Calculated properties

ordered Zn<sub>0.5</sub>Cd<sub>1.5</sub>TaPd<sub>9</sub> (I4mm, #107) by PET-OMAD-S (machine-learned potential) → Hill shear modulus 62.46 GPa, VRH Young's modulus 167.3 GPa, elastic tensor component C<sub>11</sub> 287.5 GPa, elastic tensor component C<sub>12</sub> 94.30 GPa, elastic tensor component C<sub>13</sub> 146.7 GPa, elastic tensor component C<sub>33</sub> 214.5 GPa
Ru<sub>4</sub>Ni<sub>5</sub> intermetallic (I4/mmm, #139), lattice fixed to that of Ru<sub>4</sub>Ir<sub>5</sub> by GGA-PBEsol → density of states N(E) averaged over approximately E<sub>F</sub> ± 0.2 eV 1.560 states/eV per atom, spin polarization ratio near the Fermi energy 3.64 %, Hill shear modulus 76.27 GPa, VRH Young's modulus 184.3 GPa, elastic tensor component C<sub>11</sub> 191.2 GPa, elastic tensor component C<sub>12</sub> 48.25 GPa
Au2AgSn4 (R-3m) by OFR2 → cell volume per atom 23 A^3/atom
CrIr intermetallic (P4/mmm, #123) by GGA-PBEsol → cell volume per atom 13 A^3/atom
Pd6NiBi (P4/mmm), -2% uniaxial strain along [001] by LDA → net magnetization 0.1 Bohr magnetons per atom
YScCu<sub>2</sub>Te<sub>4</sub> (yttrium scandium copper telluride) (P2/m, #10) by SCAN0 → theoretical smallest valence-to-conduction band gap at the same k-point 2.022 eV, median of the optical transition energies 4.898 eV
ordered Mg<sub>0.5</sub>Cd<sub>0.5</sub>Y<sub>3</sub>In<sub>2</sub> (P4/mmm, #123) by MACE-MPA-0 (machine-learned potential) (remark: without LO-TO splitting) → highest-frequency Γ mode without LO–TO splitting 215 cm⁻¹
TiIrSi (Pnma) by BLYP → theoretical bandgap energy 0.0 eV
ScPtCo<sub>2</sub> intermetallic (P4/mmm, #123), up-up-down-down spin configuration by LDA → net magnetization 0.0 Bohr magnetons per atom
Cs2CrBr6 (Fm-3m), +3% uniaxial strain along [110] by GGA-PBEsol → density of states N(E) averaged over approximately E<sub>F</sub> ± 0.2 eV 1.166 states/eV per atom, spin polarization ratio near the Fermi energy 68.05 %, highest spin moment of any atom 2.198 μB, ΔE vs. the undeformed cell 0.916 meV/atom, uniaxial stress (tension positive) 0.307 GPa
H<sub>8</sub>As<sub>2</sub>ClF (F-43m, #216) by GGA-PBEsol → cell volume per atom 11 A^3/atom
YAgSe<sub>2</sub> (yttrium silver selenide) (C2/m, #12), under biaxial strain of -1.5% in the (100) plane by PET-MAD-S 1.6 (machine-learned potential) → cell volume per atom 26 A^3/atom
Sr<sub>2</sub>MgSe<sub>3</sub> (strontium magnesium selenide) (P-3m1, #164) by GGA-PBEsol → lowest optical phonon frequency at Γ (imaginary shown as negative) 76.88 cm⁻¹, orientationally averaged electronic relative permittivity ε<sub>r</sub>,∞ 5.948, directionally averaged long-wavelength refractive index 2.439, refractive index difference n<sub>e</sub> − n<sub>o</sub> 0.013
KCaPO<sub>4</sub> (P2<sub>1</sub>/c, #14) by SG4 → electron effective mass m* 0.57 m_e
Ag2SbGaTe4 (Ama2) by GGA-PBEsol → cell volume per atom 33 A^3/atom
ordered In<sub>0.75</sub>Ga<sub>0.25</sub>Te<sub>0.5</sub>S<sub>0.5</sub> (F222, #22), pressurized to 6 GPa by MACE-MPA-0 (machine-learned potential) → cell volume per atom 24 A^3/atom
Zr<sub>3</sub>N (zirconium nitride) (P6<sub>3</sub>22, #182) by MS1 → cell volume per atom 18 A^3/atom
SnWO5 (C2), +2% uniaxial strain along [010] by MS2 → hole eff. mass (directional harmonic avg.) 3.064 m_e
V<sub>2</sub>Cr<sub>2</sub>Al<sub>5</sub> intermetallic (Immm, #71), under biaxial strain of +2% in the (001) plane by GGA-PBEsol → net magnetization 0.2 Bohr magnetons per atom
RbTlZn<sub>2</sub>Sb<sub>2</sub> (rubidium thallium zinc antimonide) (P-3m1, #164) by HSE12 → theoretical bandgap energy 0.8 eV
C<sub>2</sub>H<sub>4</sub>P<sub>4</sub> (Cc, #9) by HSEsol → electron effective mass m* 1.47 m_e
BiSb<sub>3</sub>Te<sub>6</sub> (C2/m, #12), ordered C2/m structure with 37% unlike-atom pairs by GGA-PBEsol → density of states N(E) averaged over approximately E<sub>F</sub> ± 0.4 eV 0.593 states/eV per atom
Pt<sub>2</sub>Ag<sub>5</sub>Au<sub>5</sub> intermetallic (Pmmm, #47), under uniaxial strain of -2% in the [010] direction by r²SCAN → a-axis lattice constant 4.082 Å, lattice parameter b 4.036 Å, c 12.33 Å, volumetric mass density 15.65 g/cm^3, average distance from each atom to its closest neighbor 2.853 Å, distance from gold to the closest atom in its first coordination shell 2.830 Å
KBiCl<sub>6</sub> (potassium bismuth chloride) (R-3m, #166) by PET-OMat-S (machine-learned potential) → cell volume per atom 36 A^3/atom
Mg<sub>2</sub>Ge<sub>3</sub>ZnS<sub>6</sub> (P2/m, #10), pressurized to 9 GPa by GGA-PBEsol → cell volume per atom 16 A^3/atom
GaBiO4 (Cmmm) by MACE-MPA-0 (machine-learned potential) → cell volume per atom 12 A^3/atom
In<sub>7</sub>P<sub>4</sub>As<sub>3</sub> (R3m, #160), ordered R3m structure with 29% unlike-atom pairs by GFN1-xTB (tight binding) → cell volume per atom 27 A^3/atom
Ba2CaF6 (I4/mmm) by HSEsol → theoretical bandgap energy 8.2 eV
Hf<sub>2</sub>TiVO<sub>8</sub> (hafnium titanium vanadium oxide) (Pmm2, #25), under uniaxial strain of -1.6% in the [010] direction by r²SCAN → net magnetization 0.1 Bohr magnetons per atom
Na<sub>2</sub>ScAsSe<sub>2</sub>S<sub>2</sub> (P2/m, #10) by optPBE-vdW → formation energy -1.2 eV atom⁻¹
GaB3N4 (Imm2) by r2SCAN+D3(BJ) → volumetric mass density 3.148 g/cm^3, average distance from each atom to its closest neighbor 1.501 Å, a-axis lattice constant 2.645 Å, lattice parameter b 13.31 Å, c 4.741 Å, mean bond length between the Ga site and its 3 nearest neighbours 1.703 Å
ordered Cd<sub>0.6</sub>Hg<sub>0.4</sub>S<sub>0.6</sub>Te<sub>0.4</sub> (I-4m2, #119) by HSE → theoretical smallest valence-to-conduction band gap at the same k-point 0.721 eV